Calculated properties

Q: What does r²SCAN give for CaCu2Si2 (I4/mmm)?
A: The phonon-limited resistivity at 300 K along the best direction in r2SCAN is 6.87 μΩ cm, the ratio of the highest to the lowest resistivity by direction in r2SCAN is 1.41, the phonon-limited resistivity at 77 K by Ziman's formula in r2SCAN is 1.03 μΩ cm, the rise of the phonon-limited resistivity with temperature at 300 K in r2SCAN is 0.39 % per K, the Drude lifetime of the electrons at 300 K in r2SCAN is 16.2 fs and the plasma energy in r2SCAN is 5.95 eV.

Task: estimate the r²SCAN result for KRh2P2 (I4/mmm).
Answer: phonon-limited resistivity at 300 K along the best direction in r2SCAN 13.56 μΩ cm, ratio of the highest to the lowest resistivity by direction in r2SCAN 20.79, phonon-limited resistivity at 77 K by Ziman's formula in r2SCAN 2.38 μΩ cm, rise of the phonon-limited resistivity with temperature at 300 K in r2SCAN 0.39 % per K, Drude lifetime of the electrons at 300 K in r2SCAN 20.0 fs and plasma energy in r2SCAN 3.51 eV

Task: estimate the r²SCAN result for AuCu3-type YIn3 (Pm-3m).
Answer: phonon-limited resistivity at 300 K along the best direction in r2SCAN 13.24 μΩ cm, ratio of the highest to the lowest resistivity by direction in r2SCAN 1, phonon-limited resistivity at 77 K by Ziman's formula in r2SCAN 2.61 μΩ cm, rise of the phonon-limited resistivity with temperature at 300 K in r2SCAN 0.35 % per K, Drude lifetime of the electrons at 300 K in r2SCAN 8.6 fs and plasma energy in r2SCAN 6.56 eV

Task: estimate the r²SCAN result for NiAs-type CuSn.
Answer: phonon-limited resistivity at 300 K along the best direction in r2SCAN 5.44 μΩ cm, ratio of the highest to the lowest resistivity by direction in r2SCAN 1.33, phonon-limited resistivity at 77 K by Ziman's formula in r2SCAN 1.16 μΩ cm, rise of the phonon-limited resistivity with temperature at 300 K in r2SCAN 0.348 % per K, Drude lifetime of the electrons at 300 K in r2SCAN 12.1 fs and plasma energy in r2SCAN 8.26 eV

Task: estimate the r²SCAN result for Li2CaCu2As2 (R-3m).
Answer: phonon-limited resistivity at 300 K along the best direction in r2SCAN 54.85 μΩ cm

Task: estimate the r²SCAN result for Ho2Ni2BeB6 (Cmmm).
Answer: phonon-limited resistivity at 300 K along the best direction in r2SCAN 27.18 μΩ cm, ratio of the highest to the lowest resistivity by direction in r2SCAN 1.31, phonon-limited resistivity at 77 K by Ziman's formula in r2SCAN 2.56 μΩ cm, rise of the phonon-limited resistivity with temperature at 300 K 0.47 % per K, Drude lifetime of the electrons at 300 K in r2SCAN 12.6 fs and plasma energy in r2SCAN 3.50 eV

Task: estimate the r²SCAN result for HfZnAl2 (P3121).
Answer: phonon-limited resistivity at 300 K along the best direction in r2SCAN 7.78 μΩ cm, ratio of the highest to the lowest resistivity by direction in r2SCAN 1, phonon-limited resistivity at 77 K by Ziman's formula in r2SCAN 0.97 μΩ cm, rise of the phonon-limited resistivity with temperature at 300 K in r2SCAN 0.383 % per K, Drude lifetime of the electrons at 300 K in r2SCAN 22.6 fs and plasma energy in r2SCAN 5.27 eV

Task: estimate the r²SCAN result for LiPd2H (I4/mmm).
Answer: phonon-limited resistivity at 300 K along the best direction in r2SCAN 4.25 μΩ cm, ratio of the highest to the lowest resistivity by direction in r2SCAN 1.13, phonon-limited resistivity at 77 K by Ziman's formula in r2SCAN 0.67 μΩ cm, rise of the phonon-limited resistivity with temperature at 300 K in r2SCAN 0.41 % per K, Drude lifetime of the electrons at 300 K in r2SCAN 24.7 fs and plasma energy in r2SCAN 6.70 eV

Q: What does r²SCAN give for NiGaSi (F-43m)?
A: The phonon-limited resistivity at 300 K along the best direction in r2SCAN is 7.39 μΩ cm, the ratio of the highest to the lowest resistivity by direction in r2SCAN is 1, the phonon-limited resistivity at 77 K by Ziman's formula in r2SCAN is 0.91 μΩ cm, the rise of the phonon-limited resistivity with temperature at 300 K in r2SCAN is 0.38 % per K, the Drude lifetime of the electrons at 300 K in r2SCAN is 11.1 fs and the plasma energy in r2SCAN is 7.73 eV.

Task: estimate the r²SCAN result for D022 TaAl3 (I4/mmm).
Answer: phonon-limited resistivity at 300 K along the best direction in r2SCAN 23.06 μΩ cm

Q: What does r²SCAN give for OsIr3Al4 (Im-3m)?
A: The phonon-limited resistivity at 300 K along the best direction in r2SCAN is 1.82 μΩ cm, the ratio of the highest to the lowest resistivity by direction in r2SCAN is 1, the phonon-limited resistivity at 77 K by Ziman's formula in r2SCAN is 0.24 μΩ cm, the rise of the phonon-limited resistivity with temperature at 300 K in r2SCAN is 0.395 % per K, the Drude lifetime of the electrons at 300 K in r2SCAN is 75.7 fs and the plasma energy in r2SCAN is 5.95 eV.

Q: What does r²SCAN give for LaPd2Be2C (I4/mmm)?
A: The phonon-limited resistivity at 300 K along the best direction in r2SCAN is 7.63 μΩ cm, the ratio of the highest to the lowest resistivity by direction in r2SCAN is 8.62, the phonon-limited resistivity at 77 K by Ziman's formula in r2SCAN is 1.47 μΩ cm, the rise of the phonon-limited resistivity with temperature at 300 K in r2SCAN is 0.41 % per K, the Drude lifetime of the electrons at 300 K in r2SCAN is 27.6 fs and the plasma energy in r2SCAN is 4.05 eV.

Q: What does r²SCAN give for ThBeSi (P-6m2)?
A: The phonon-limited resistivity at 300 K along the best direction in r2SCAN is 11.66 μΩ cm, the ratio of the highest to the lowest resistivity by direction in r2SCAN is 1.37, the phonon-limited resistivity at 77 K by Ziman's formula in r2SCAN is 1.51 μΩ cm, the rise of the phonon-limited resistivity with temperature at 300 K in r2SCAN is 0.41 % per K, the Drude lifetime of the electrons at 300 K in r2SCAN is 42.1 fs and the plasma energy in r2SCAN is 3.01 eV.

Task: estimate the r²SCAN result for LiMgPtSb (F-43m).
Answer: phonon-limited resistivity at 300 K along the best direction in r2SCAN 41.93 μΩ cm, ratio of the highest to the lowest resistivity by direction in r2SCAN 1, phonon-limited resistivity at 77 K by Ziman's formula in r2SCAN 8.16 μΩ cm, rise of the phonon-limited resistivity with temperature at 300 K in r2SCAN 0.35 % per K, Drude lifetime of the electrons at 300 K 20.0 fs and plasma energy in r2SCAN 2.41 eV

Q: What does r²SCAN give for rock salt zirconium monocarbide?
A: The phonon-limited resistivity at 300 K along the best direction in r2SCAN is 18.17 μΩ cm, the ratio of the highest to the lowest resistivity by direction in r2SCAN is 1, the phonon-limited resistivity at 77 K by Ziman's formula in r2SCAN is 0.92 μΩ cm, the rise of the phonon-limited resistivity with temperature at 300 K in r2SCAN is 0.50 % per K, the Drude lifetime of the electrons at 300 K in r2SCAN is 25.9 fs and the plasma energy in r2SCAN is 3.22 eV.

Task: estimate the r²SCAN result for MgRh2In (Fm-3m).
Answer: phonon-limited resistivity at 300 K along the best direction in r2SCAN 3.77 μΩ cm, ratio of the highest to the lowest resistivity by direction in r2SCAN 1, phonon-limited resistivity at 77 K by Ziman's formula in r2SCAN 0.61 μΩ cm, rise of the phonon-limited resistivity with temperature at 300 K in r2SCAN 0.36 % per K, Drude lifetime of the electrons at 300 K 41.5 fs and plasma energy in r2SCAN 5.60 eV

Q: What does r²SCAN give for Rh3BeH (P4/mmm)?
A: The phonon-limited resistivity at 300 K along the best direction in r2SCAN is 16.81 μΩ cm, the ratio of the highest to the lowest resistivity by direction in r2SCAN is 1.69, the phonon-limited resistivity at 77 K by Ziman's formula in r2SCAN is 2.65 μΩ cm, the rise of the phonon-limited resistivity with temperature at 300 K in r2SCAN is 0.391 % per K, the Drude lifetime of the electrons at 300 K in r2SCAN is 6.6 fs and the plasma energy in r2SCAN is 6.19 eV.

Q: What does r²SCAN give for WC-type ruthenium monoboride?
A: The phonon-limited resistivity at 300 K along the best direction in r2SCAN is 4.98 μΩ cm, the ratio of the highest to the lowest resistivity by direction in r2SCAN is 3.69, the phonon-limited resistivity at 77 K by Ziman's formula in r2SCAN is 0.42 μΩ cm, the rise of the phonon-limited resistivity with temperature at 300 K is 0.44 % per K, the Drude lifetime of the electrons at 300 K in r2SCAN is 20.8 fs and the plasma energy in r2SCAN is 5.98 eV.

Task: estimate the r²SCAN result for LaZn2Al2 (I4/mmm).
Answer: phonon-limited resistivity at 300 K along the best direction in r2SCAN 11.56 μΩ cm, ratio of the highest to the lowest resistivity by direction in r2SCAN 1.99, phonon-limited resistivity at 77 K by Ziman's formula in r2SCAN 2.15 μΩ cm, rise of the phonon-limited resistivity with temperature at 300 K in r2SCAN 0.37 % per K, Drude lifetime of the electrons at 300 K in r2SCAN 15.3 fs and plasma energy in r2SCAN 4.81 eV

Task: estimate the r²SCAN result for ScCu2Al (Fm-3m).
Answer: phonon-limited resistivity at 300 K along the best direction in r2SCAN 13.55 μΩ cm, ratio of the highest to the lowest resistivity by direction in r2SCAN 1, phonon-limited resistivity at 77 K by Ziman's formula in r2SCAN 2.18 μΩ cm, rise of the phonon-limited resistivity with temperature at 300 K 0.366 % per K, Drude lifetime of the electrons at 300 K in r2SCAN 13.6 fs and plasma energy in r2SCAN 5.16 eV

Task: estimate the r²SCAN result for ReO3 (P6322).
Answer: phonon-limited resistivity at 300 K along the best direction in r2SCAN 15.16 μΩ cm

Q: What does r²SCAN give for ScAgAu (I4mm)?
A: The phonon-limited resistivity at 300 K along the best direction in r2SCAN is 9.56 μΩ cm, the ratio of the highest to the lowest resistivity by direction in r2SCAN is 1.15, the phonon-limited resistivity at 77 K by Ziman's formula in r2SCAN is 1.81 μΩ cm, the rise of the phonon-limited resistivity with temperature at 300 K in r2SCAN is 0.355 % per K, the Drude lifetime of the electrons at 300 K in r2SCAN is 24.3 fs and the plasma energy in r2SCAN is 4.48 eV.

Task: estimate the r²SCAN result for AlB2-type TiB2 (P6/mmm).
Answer: phonon-limited resistivity at 300 K along the best direction in r2SCAN 6.21 μΩ cm, ratio of the highest to the lowest resistivity by direction in r2SCAN 1.28, phonon-limited resistivity at 77 K by Ziman's formula in r2SCAN 0.18 μΩ cm, rise of the phonon-limited resistivity with temperature at 300 K 0.551 % per K, Drude lifetime of the electrons at 300 K in r2SCAN 51.6 fs and plasma energy in r2SCAN 3.76 eV

Task: estimate the r²SCAN result for ThPtGa (P-62m).
Answer: phonon-limited resistivity at 300 K along the best direction in r2SCAN 31.90 μΩ cm

Q: What does r²SCAN give for KIr2P2 (I4/mmm)?
A: The phonon-limited resistivity at 300 K along the best direction in r2SCAN is 15.53 μΩ cm, the ratio of the highest to the lowest resistivity by direction in r2SCAN is 10.22, the phonon-limited resistivity at 77 K by Ziman's formula in r2SCAN is 3.09 μΩ cm, the rise of the phonon-limited resistivity with temperature at 300 K in r2SCAN is 0.38 % per K, the Drude lifetime of the electrons at 300 K in r2SCAN is 17.6 fs and the plasma energy in r2SCAN is 3.54 eV.

Task: estimate the r²SCAN result for LiPdCuBe (P4/nmm).
Answer: phonon-limited resistivity at 300 K along the best direction in r2SCAN 6.65 μΩ cm, ratio of the highest to the lowest resistivity by direction in r2SCAN 1.24, phonon-limited resistivity at 77 K by Ziman's formula in r2SCAN 0.95 μΩ cm, rise of the phonon-limited resistivity with temperature at 300 K in r2SCAN 0.399 % per K, Drude lifetime of the electrons at 300 K in r2SCAN 14.8 fs and plasma energy in r2SCAN 6.82 eV

Task: estimate the r²SCAN result for LaPt5 (P6/mmm).
Answer: phonon-limited resistivity at 300 K along the best direction in r2SCAN 14.43 μΩ cm

Task: estimate the r²SCAN result for LaRu2Si2 (I4/mmm).
Answer: phonon-limited resistivity at 300 K along the best direction in r2SCAN 10.09 μΩ cm, ratio of the highest to the lowest resistivity by direction in r2SCAN 2.46, phonon-limited resistivity at 77 K by Ziman's formula in r2SCAN 2.39 μΩ cm, rise of the phonon-limited resistivity with temperature at 300 K in r2SCAN 0.38 % per K, Drude lifetime of the electrons at 300 K 16.7 fs and plasma energy in r2SCAN 4.19 eV

Task: estimate the r²SCAN result for Hf2TcRh (Fm-3m).
Answer: phonon-limited resistivity at 300 K along the best direction in r2SCAN 9.85 μΩ cm, ratio of the highest to the lowest resistivity by direction in r2SCAN 1, phonon-limited resistivity at 77 K by Ziman's formula in r2SCAN 1.41 μΩ cm, rise of the phonon-limited resistivity with temperature at 300 K in r2SCAN 0.365 % per K, Drude lifetime of the electrons at 300 K in r2SCAN 35.3 fs and plasma energy in r2SCAN 3.75 eV

Q: What does r²SCAN give for LiNiH3 (Pm-3m)?
A: The phonon-limited resistivity at 300 K along the best direction in r2SCAN is 3.60 μΩ cm.

Task: estimate the r²SCAN result for YAuSi (P-6m2).
Answer: phonon-limited resistivity at 300 K along the best direction in r2SCAN 29.58 μΩ cm, ratio of the highest to the lowest resistivity by direction in r2SCAN 1.28, phonon-limited resistivity at 77 K by Ziman's formula in r2SCAN 5.62 μΩ cm, rise of the phonon-limited resistivity with temperature at 300 K in r2SCAN 0.359 % per K, Drude lifetime of the electrons at 300 K in r2SCAN 7.4 fs and plasma energy in r2SCAN 4.56 eV

Q: What does r²SCAN give for LuPd2Pt (P4/mmm)?
A: The phonon-limited resistivity at 300 K along the best direction in r2SCAN is 7.50 μΩ cm, the ratio of the highest to the lowest resistivity by direction in r2SCAN is 1.4, the phonon-limited resistivity at 77 K by Ziman's formula in r2SCAN is 1.77 μΩ cm, the rise of the phonon-limited resistivity with temperature at 300 K in r2SCAN is 0.35 % per K, the Drude lifetime of the electrons at 300 K is 19.9 fs and the plasma energy in r2SCAN is 5.15 eV.